Computed values

Crystal, Space group, System, Theory, Result, experiment
HfGe₄Bi₅, Pma2, spin-unpolarized, r²SCAN+rVV10, mass density 8.92 g/cm³; crystal binding energy relative to isolated atoms 3.63 eV per atom; total DOS at the Fermi energy 0.203 per eV per atom, -
Fe₄Co₂O₉, P3̄c1, -, r2SCAN, mass density 5.66 g/cm³; E_compound − E_competing phases 51 meV atom⁻¹; crystal binding energy relative to isolated atoms 5.09 eV per atom, -
Zn4InP5, P21/m, -, r²SCAN+rVV10, mass density 4.49 g/cm³; E_compound − E_competing phases 38 meV atom⁻¹; crystal binding energy relative to isolated atoms 2.97 eV per atom, -
Os₄NiWSc₂B₂, P4/mbm, -, r2SCAN, mass density 14.05 g/cm³; E_compound − E_competing phases -36 meV atom⁻¹; crystal binding energy relative to isolated atoms 7.08 eV per atom; total DOS at the Fermi energy 0.28 per eV per atom, -
MoFeNa₂O₄, P2/m, -, r²SCAN+U, mass density 4.87 g/cm³; E_compound − E_competing phases 0 meV atom⁻¹, -
Fe21Al9O40, C2, -, r²SCAN+U, mass density 4.75 g/cm³; E_compound − E_competing phases 45 meV atom⁻¹, -
Sn₂Sr₂Te, R3̄m, -, r2SCAN, mass density 5.16 g/cm³; E_compound − E_competing phases 16 meV atom⁻¹; crystal binding energy relative to isolated atoms 3.64 eV per atom; total DOS at the Fermi energy 0.01 per eV per atom, -
CuMoCa₂, Pmma, -, r2SCAN, mass density 3.61 g/cm³; crystal binding energy relative to isolated atoms 3.41 eV per atom, -
barium acetylide (BaC₂), Cmce, -, r2SCAN, mass density 3.86 g/cm³; E_compound − E_competing phases 50 meV atom⁻¹; crystal binding energy relative to isolated atoms 5.84 eV per atom, "BaC2 (tetragonal, I4/mmm): density = 3.895 g/cm³ (X-ray)"
Ga₃Ni₂Mn, P3̄m1, -, r2SCAN, mass density 8.25 g/cm³; E_compound − E_competing phases 112 meV atom⁻¹; crystal binding energy relative to isolated atoms 3.78 eV per atom; total DOS at the Fermi energy 0.39 per eV per atom, -
CoSrO₂, Pca2₁, -, r2SCAN, mass density 5.10 g/cm³; E_compound − E_competing phases 80 meV atom⁻¹; crystal binding energy relative to isolated atoms 5.07 eV per atom, -
Mo₂₆Si, Im3̄m, spin-unpolarized, r2SCAN, mass density 10.01 g/cm³; crystal binding energy relative to isolated atoms 5.62 eV per atom; total DOS at the Fermi energy 0.508 per eV per atom, -
MoSn₂O₇, P2₁/c, -, r²SCAN+rVV10, mass density 6.15 g/cm³; E_compound − E_competing phases 28 meV atom⁻¹; crystal binding energy relative to isolated atoms 5.27 eV per atom, -
Cu₂Ba₂Se₃, P42₁2, -, r2SCAN, mass density 5.01 g/cm³; E_compound − E_competing phases 40 meV atom⁻¹; total DOS at the Fermi energy 0.03 per eV per atom, -
nickel(III) oxyhydroxide (NiO(OH)), Cm, -, r²SCAN+U, mass density 4.64 g/cm³, NiO(OH) (β): density = 4.6 g/cm³
Pd3Te2, P-421m, -, r2SCAN, mass density 8.53 g/cm³; E_compound − E_competing phases 61 meV atom⁻¹; crystal binding energy relative to isolated atoms 3.71 eV per atom; total DOS at the Fermi energy 0.41 per eV per atom, "Pd3Te2 (Rh3Te2 type, Cmcm): density = 9.87 g/cm³ (X-ray density, X-ray diffraction)"
CuVF4, P21, -, r²SCAN+U, mass density 4.03 g/cm³; E_compound − E_competing phases 137 meV atom⁻¹, -
TiFeSi, Pnma, -, PBEsol, mass density 5.72 g/cm³; total DOS at the Fermi energy 0.33 per eV per atom, "TiFeSi (ordered Fe2P-type superstructure, orthorhombic, Ima2): density = 5.57 g/cm³ (directly measured density)"
SrInRuO5, Pbam, -, r2SCAN, mass density 5.80 g/cm³; E_compound − E_competing phases 60 meV atom⁻¹; crystal binding energy relative to isolated atoms 4.96 eV per atom, -
VMoO3, R3c, -, r²SCAN+U, mass density 5.85 g/cm³; E_compound − E_competing phases 18 meV atom⁻¹, -
NbBiO₅, P3₁, -, r²SCAN+rVV10, mass density 6.10 g/cm³; E_compound − E_competing phases 134 meV atom⁻¹; crystal binding energy relative to isolated atoms 5.26 eV per atom, -
NiW₂Sr, I4/mmm, -, r2SCAN, mass density 10.95 g/cm³; E_compound − E_competing phases 320 meV atom⁻¹; crystal binding energy relative to isolated atoms 5.30 eV per atom; total DOS at the Fermi energy 0.76 per eV per atom, -
Sr2RuNbO6, P21/c, -, r2SCAN, mass density 6.14 g/cm³; E_compound − E_competing phases 5 meV atom⁻¹; crystal binding energy relative to isolated atoms 6.03 eV per atom, -
WScMgNaO₆, R3, -, r2SCAN, mass density 5.46 g/cm³; E_compound − E_competing phases 62 meV atom⁻¹; crystal binding energy relative to isolated atoms 6.00 eV per atom, -
TiIrCu2, Pnma, -, r2SCAN, mass density 11.52 g/cm³; crystal binding energy relative to isolated atoms 5.29 eV per atom; total DOS at the Fermi energy 0.495 per eV per atom, -
CsZr3F13, P63mc, -, r2SCAN, mass density 4.15 g/cm³; E_compound − E_competing phases 26 meV atom⁻¹; crystal binding energy relative to isolated atoms 5.65 eV per atom, -
GaInLi₂Se₄, I4̄, -, r²SCAN+rVV10, mass density 4.37 g/cm³; E_compound − E_competing phases 0 meV atom⁻¹; crystal binding energy relative to isolated atoms 3.49 eV per atom, -
Fe₂Zn₃SiS₈, P2₁, -, r2SCAN, mass density 3.43 g/cm³; E_compound − E_competing phases 41 meV atom⁻¹; crystal binding energy relative to isolated atoms 3.74 eV per atom, -
MnWO4, I41md, -, r²SCAN+U, mass density 7.17 g/cm³, "MnWO4 (huebnerite, P2/c): density = 7.1 g/cm³"
PbNi₂Gd₃, P2₁/m, -, r2SCAN, mass density 9.19 g/cm³; E_compound − E_competing phases 40 meV atom⁻¹; crystal binding energy relative to isolated atoms 4.48 eV per atom; total DOS at the Fermi energy 0.66 per eV per atom, -
CoVB₄, P6/mmm, -, r2SCAN, mass density 5.69 g/cm³; E_compound − E_competing phases 120 meV atom⁻¹; crystal binding energy relative to isolated atoms 6.07 eV per atom; total DOS at the Fermi energy 0.23 per eV per atom, -
Zr₂HfC, R3̄m, -, r2SCAN, mass density 8.36 g/cm³; E_compound − E_competing phases 41 meV atom⁻¹; crystal binding energy relative to isolated atoms 6.87 eV per atom; total DOS at the Fermi energy 0.48 per eV per atom, -